{"formula": "MnFeAl2", "sg": "Cmcm", "case": "neutral Mn vacancy, 32-atom cell", "xc": "DFT (PBEsol)", "DOS near EF (about ±0.4 eV) [states/eV per atom]": 0.857, "degree of spin polarisation around EF [%]": -57.01, "highest spin moment of any atom [Bohr magnetons]": 2.721}
{"formula": "Ti4SnSiN2", "sg": "P-6m2", "case": "P substituting for N, 1 in 8", "xc": "HISS", "DOS near EF (about ±0.4 eV) [states/eV per atom]": 0.437}
{"formula": "W2Cr2CN3", "sg": "P-6m2", "xc": "HSE06 hybrid DFT", "DOS near EF (about ±0.4 eV) [states/eV per atom]": 0.408, "Hill-averaged shear modulus GH [GPa]": 241.5, "E_Hill [GPa]": 600.2, "C11 [GPa]": 734.5, "C12 [GPa]": 176.3, "C13 [GPa]": 198.5}
{"formula": "LaPtGe3", "sg": "P2/m", "xc": "r2SCAN meta-GGA", "DOS near EF (about ±0.4 eV) [states/eV per atom]": 0.310}
{"formula": "ordered Sn0.125Si0.875", "sg": "P2_1/m", "xc": "r2SCAN meta-GGA", "DOS near EF (about ±0.4 eV) [states/eV per atom]": 0.124}
{"formula": "gamma′-Ni3Al", "sg": "Pm-3m", "case": "Pb-for-Ni substitution (Pb_{Ni}), 1 in 24", "xc": "r2SCAN meta-GGA", "DOS near EF (about ±0.4 eV) [states/eV per atom]": 0.617, "degree of spin polarisation around EF [%]": -37.58, "total magnetic moment per cell [Bohr magnetons]": 4.053, "highest spin moment of any atom [Bohr magnetons]": 0.378}
{"formula": "WAl5", "sg": "C2/c", "case": "Mo substituting for W, 1 in 6", "xc": "DFT (PBEsol)", "DOS near EF (about ±0.4 eV) [states/eV per atom]": 0.265}
{"formula": "Mg2Au4AgZn", "sg": "P4/mmm", "case": "neutral Ag-on-Au antisite defect (Ag_{Au}), 32-atom cell", "xc": "DFT (PBEsol)", "DOS near EF (about ±0.4 eV) [states/eV per atom]": 0.270}
{"formula": "MnPd14Cu", "sg": "P4/mmm", "xc": "MS0", "DOS near EF (about ±0.4 eV) [states/eV per atom]": 1.099, "degree of spin polarisation around EF [%]": -10.53, "highest spin moment of any atom [Bohr magnetons]": 4.153}
{"formula": "MgCu2Zn4", "sg": "I4/mmm", "xc": "HSE06 hybrid DFT", "DOS near EF (about ±0.4 eV) [states/eV per atom]": 0.255}
{"formula": "Hf5Se4", "sg": "I4/m", "case": "Br substituting for Se, 1 in 12", "xc": "r2SCAN meta-GGA", "DOS near EF (about ±0.4 eV) [states/eV per atom]": 0.437}
{"formula": "famatinite (Cu3SbS4)", "xc": "r2SCAN meta-GGA", "DOS near EF (about ±0.4 eV) [states/eV per atom]": 0.240}
{"formula": "TiPdNiAl", "sg": "F-43m", "xc": "SCAN", "DOS near EF (about ±0.4 eV) [states/eV per atom]": 0.718}
{"formula": "Ti3MnRh2", "sg": "P4/mmm", "case": "W-for-Ti substitution (W_{Ti}) (14-fold site), 1 in 12", "xc": "DFT (PBEsol)", "DOS near EF (about ±0.4 eV) [states/eV per atom]": 0.835}
{"formula": "Hf2IrSi2", "sg": "C2/m", "case": "Al-for-Si substitution (Al_{Si}), 1 in 12", "xc": "SOGGA", "DOS near EF (about ±0.4 eV) [states/eV per atom]": 0.354}
{"formula": "IrB3", "sg": "P6_3/mmc", "xc": "optB88-vdW", "DOS near EF (about ±0.4 eV) [states/eV per atom]": 0.414}